Calculated properties

formula & system & theory & remark & initial-state energy (molecule next to the bond) referenced to the free gas and the bare glass [eV] \\
\hline
amorphous SiOC (9 at.% C, no H, modeled as Si$_{42}$C$_{10}$O$_{64}$) & reaction Si-O + NH3 → Si-NH2 + H-O of one molecule with one Si-O bond, at a typical Si–O–Si linkage of 129°, breaking bond 1.66 Å, target Si bonded to 3 O and 1 C, leaving O to 2 Si & rev-vdW-DF2 on r2SCAN+rVV10 geometries & not checked against measurements; the glass is a bond-switching model; other bonds change too & -0.65 \\
a-Hf$_{2}$Si$_{2}$O$_{5}$N$_{2}$ & reaction Hf-O + H2O → Hf-OH + H-O of one molecule with one Hf-O bond, site selected for a low-lying product state, Hf–O distance 1.96 Å, first shell of 6 O for the attacked Hf and 2 Hf for the leaving O, Hf–O–Hf = 147° & PBE0-D3(BJ) on r2SCAN+rVV10 geometries & not checked against measurements; a learned potential made the glass; other bonds change too; the search is unsure in glasses with a metal & -1.67 \\
hydrogenated amorphous silicon carbonitride (SiCN:H) with 39% H (modelled as Si36N22C28H54) & reaction Si-H + CH3OH → Si-OCH3 + H2 of one molecule with one Si-H bond, at one 1.49 Å bond picked as typical, with the attacked Si bonded to 2 H and 2 C, and the leaving H to 1 Si & rev-vdW-DF2 on r2SCAN+rVV10 geometries & not checked against measurements; the glass is a bond-switching model & -0.50 \\
amorphous hydrogenated silicon carbide (a-SiC:H) containing 42 at.% hydrogen (Si$_{40}$C$_{44}$H$_{60}$ model) & reaction Si-H + H2 → Si-H + H2 of one molecule with one Si-H bond, single 1.48 Å bond chosen as typical, d(Si–H) = 1.48 Å and d(Si–C) = 1.85, 1.87, 1.89 Å at the attacked Si, leaving H coordinated to 1 Si & rev-vdW-DF2 on r2SCAN+rVV10 geometries & not checked against measurements; the glass is a bond-switching model & -0.10 \\
organosilica glass (SiCOH) with Si:CH3 = 3:2 (model composition Si$_{27}$C$_{18}$O$_{45}$H$_{54}$) & reaction Si-O + HF → Si-F + H-O of one molecule with one Si-O bond, site selected for a low-energy activated complex, Si–O distance 1.64 Å, first shell of 3 O and 1 C for the attacked Si and 2 Si for the leaving O, Si–O–Si = 127° & r2SCAN on r2SCAN+rVV10 geometries & not checked against measurements; the glass is a bond-switching model & -0.32 \\
amorphous SiBCN (hydrogen content 8 at.%, cell composition Si$_{28}$B$_{24}$N$_{54}$C$_{8}$H$_{10}$) & reaction B-C + HF → B-F + H-C of one molecule with one B-C bond, for cleavage of one typical 1.61 Å bond between the attacked B center with 2 N and 1 C ligands and a leaving C shared by 1 B and 3 Si at 102, 110 and 132 degrees to that bond & r2SCAN on r2SCAN+rVV10 geometries & not checked against measurements; the glass is a bond-switching model; this glass's gap and easiest reactions may be those of defects & -0.58 \\
amorphous SiOCN (hydrogen content 11 at.%, cell composition Si$_{40}$O$_{40}$N$_{18}$C$_{10}$H$_{14}$) & reaction Si-N + HCl → Si-Cl + H-N of one molecule with one Si-N bond, one bond of length 1.75 Å, chosen for low product energy, between the attacked Si (bound to 2 O and 2 N) and the departing N (bound to 3 Si, at 125° and 126° to the bond) & rev-vdW-DF2 on r2SCAN+rVV10 geometries & not checked against measurements; the glass is a bond-switching model & -0.50 \\
hydrogenated amorphous silicon nitride (SiN:H) with 20% H (modelled as Si44N62H26) & reaction Si-N + H2 → Si-H + H-N of one molecule with one Si-N bond, at one 1.8 Å bond picked as typical, with the attacked Si bonded to 4 N, and the leaving N to 3 Si at angles of 113° and 140° to the bond & PBE0-D3(BJ) on r2SCAN+rVV10 geometries & not checked against measurements; the glass is a bond-switching model & 0.00 \\
borophosphosilicate glass with three B and two P to 14 Si (modelled as Si28B6P4O75) & reaction P-O + NH3 → P-NH2 + H-O of one molecule with one P-O bond, at one 1.58 Å bond picked for a low transition state and for a low product, with the attacked P bonded to 4 O, and the leaving O to 1 P and 1 Si at an angle of 122° to the bond & r2SCAN+rVV10 & not checked against measurements; the glass is a bond-switching model; other bonds change too & -0.98 \\
amorphous Al2O3 & reaction Al-O + H2 → Al-H + H-O of one molecule with one Al-O bond, at one 1.79 Å bond picked as typical, with the attacked Al bonded to 5 O, and the leaving O to 3 Al at angles of 121° and 129° to the bond & PBE0-D3(BJ) on r2SCAN+rVV10 geometries & not checked against measurements; a learned potential made the glass; the search is unsure in glasses with a metal & 0.90 \\
organosilicate glass (SiCOH) with CH3/Si = 1/3 (Si$_{30}$C$_{10}$O$_{55}$H$_{30}$ model) & reaction Si-CH3 + NH3 → Si-NH2 + CH4 of one molecule with one Si-CH3 bond, at a typical Si–C linkage of 1.83 Å, target Si bonded to 3 O and 1 C, leaving C to 3 H and 1 Si, with Si–C–X angles of 110°, 111° and 111° & r2SCAN on r2SCAN+rVV10 geometries & not checked against measurements; the glass is a bond-switching model & -0.22 \\
borosilicate glass with four B to 15 Si (modelled as Si30B8O72) & reaction B-O + H2O → B-OH + H-O of one molecule with one B-O bond, at one 1.36 Å bond picked as typical, with the attacked B bonded to 3 O, and the leaving O to 1 B and 1 Si at an angle of 150° to the bond & PBE0-D3(BJ) on r2SCAN+rVV10 geometries & not checked against measurements; the glass is a bond-switching model & -0.47 \\
a-Zr$_{2}$Al$_{2}$O$_{7}$ & reaction Al-O + H2O → Al-OH + H-O of one molecule with one Al-O bond, single representative site, bond length 2.08 Å, nearest neighbors 5 O for the attacked Al and 2 Al and 2 Zr for the leaving O, whose other bonds lie at 91°, 94° and 109° to the breaking bond & rev-vdW-DF2 on r2SCAN+rVV10 geometries & not checked against measurements; a learned potential made the glass; other bonds change too; the search is unsure in glasses with a metal & 1.09 \\
PSG with a 1:8 P:Si atomic ratio (modeled as Si$_{32}$P$_{4}$O$_{74}$) & reaction P=O + HF → P(F)-OH of one molecule with one P=O bond, at one 1.46 Å bond chosen for a low-energy saddle point, where the P under attack has 4 O neighbours and the O of the double bond has 1 P & r2SCAN+rVV10 & not checked against measurements; the glass is a bond-switching model & -0.65 \\
glassy SiO$_{2}$ of low density & reaction Si-O + HF → Si-F + H-O of one molecule with one Si-O bond, single 1.61 Å bond picked for low TS energy, attacked Si 4-fold coordinated by O, leaving O 2-fold coordinated by Si, bond angle at that O 125° & r2SCAN on r2SCAN+rVV10 geometries & not checked against measurements; the glass is a bond-switching model & -0.18 \\
hydrogenated amorphous silicon, with 10% H (modelled as H12Si108) & reaction Si-Si + NH3 → Si-NH2 + H-Si of one molecule with one Si-Si bond, at one 2.49 Å bond picked for a low transition state, with the attacked Si bonded to 4 Si, and the leaving Si to 4 Si at angles of 82°, 111° and 132° to the bond & r2SCAN+rVV10 & not checked against measurements; a learned potential made the glass; some cells of the glass have a lower form & 0.03 \\
carbon-bridged OSG (SiCOH) with bridging CH$_{2}$:O = 1:3 (model Si$_{32}$C$_{16}$O$_{48}$H$_{32}$) & reaction Si-C + H2O → Si-OH + H-C of one molecule with one Si-C bond, at a typical Si–C linkage of 1.86 Å, target Si bonded to 3 O and 1 C, leaving C to 2 H and 2 Si, with Si–C–X angles of 106°, 109° and 117° & PBE0-D3(BJ) on r2SCAN+rVV10 geometries & not checked against measurements; the glass is a bond-switching model & -0.38 \\
a-Si$_{2}$N$_{2}$O & reaction Si-O + NH3 → Si-NH2 + H-O of one molecule with one Si-O bond, at a typical Si–O–Si linkage of 163°, breaking bond 1.61 Å, target Si bonded to 1 O and 3 N, leaving O to 2 Si & PBE0-D3(BJ) on r2SCAN+rVV10 geometries & not checked against measurements; a learned potential made the glass; other bonds change too & -0.75 \\
Si-rich a-SiN:H with 13 at.% H (Si$_{52}$N$_{56}$H$_{16}$ model) & reaction Si-N + HF → Si-F + H-N of one molecule with one Si-N bond, single site chosen for low TS energy: bond length 1.75 Å, attacked Si bound to 3 N and 1 Si, leaving N bound to 3 Si, Si–N–Si angles of 113° and 116° to the reacting bond & PBE0-D3(BJ) on r2SCAN+rVV10 geometries & not checked against measurements; the glass is a bond-switching model & -0.69 \\